Computed values

[r2SCAN+rVV10] TiTaNb6 in Amm2, #38, point defect Mn_Nb (site 2 of 4), 1 in every 24 substituted: substitution energy = 0.41 eV
[HSE06] Al7N2As5 in Cm, #8, point defect Si_As (site 3 of 3), 1 in every 10 substituted (remark: doubtful): total spin moment m_s of the cell = 0.000 μB, max. atomic spin moment m_s = 0.056 μB
[HSE06] Li2VGeO5 in P4/nmm, #129, point defect Sn_Ge, 1 in every 4 substituted: calculated HOMO-LUMO gap = 3.325 eV, total spin moment m_s of the cell = 4 μB, max. atomic spin moment m_s = 0.776 μB
[r²SCAN] RhAl2 in Fm-3m, #225: V/N = 16.5 Å³/atom
[PBEsol] MoPd5CuAg in Fmm2, #42 (remark: doubtful: it relaxed to a cell whose proportions differ from the given one's by over 8%): V/N = 14.5 Å³/atom
[HSE06] SrRh6GeAs3 in P-6m2, #187, point defect Sb_As, 1 in every 9 substituted: substitution energy = 0.42 eV
[HSE06] La2Te3MoO12 in Pnma, #62, point defect Bi_Te (6-fold site), 1 in every 12 substituted: substitution energy = 1.41 eV
[r2SCAN+rVV10] Mg2SiO4 (dimagnesium silicate) in Cmc2_1, #36, point defect Ga_Mg (6-fold site), 1 in every 12 substituted: calculated widest gap in the density of states around E_F = 3.543 eV, calculated HOMO-LUMO gap = 0.536 eV [expt.: undoped Mg2SiO4 (forsterite, Pnma): optical gap 7.5 eV (single crystal, onset of absorption, possibly excitonic, band gap may be higher, optical transmission)]
[r²SCAN] HfAu5(100) in C2/m, #12, 4.4 Å slab: surface energy per unit area = 1.05 J/m2
[r²SCAN] LaLuNb2O8 in P2, #3, point defect V_Nb^{×} (6-fold site), 24-atom host supercell: calculated widest gap in the density of states around E_F = 2.010 eV, calculated HOMO-LUMO gap = 0.000 eV
[r2SCAN+D3(BJ)] K4Ta3NbO12 in Im-3m, neutral O vacancy (next to 2 Ta), 40-atom cell (remark: doubtful: the moment doesn't fit the electron count, so bands are partly filled on this k-mesh): total spin moment m_s of the cell = 1.151 μB, max. atomic spin moment m_s = 0.079 μB
[r²SCAN] Mg9In2Sn in P4/mmm, #123, point defect Cd_Mg (site 1 of 4), 1 in every 36 substituted: density of states within about 0.4 eV of the Fermi energy = 0.377 states/eV per atom
[PET-OMat-S (machine-learned potential)] Y2ZnAl in Fm-3m, #225, point defect Ga_Zn, 1 in every 8 substituted: substitution energy = -0.39 eV
[r²SCAN] Zr4IrGa in I422, (100) surface, 16.5 Å film: avg. NN distance r_NN = 2.740 angstrom, separation of the film's two opposite outermost atomic planes = 14.87 angstrom, min. internuclear distance = 2.582 angstrom
[optB88-vdW] Co2AgCu2Al5 in Cm, (010) surface, 8.0 Å film: density of states within about 0.2 eV of the Fermi energy = 0.482 states/eV per atom
[r2SCAN+D3(BJ)] LuSi2NbO8 in I-4, #82, point defect Sb_Si (site 2 of 2), 1 in every 8 substituted: substitution energy = 6.68 eV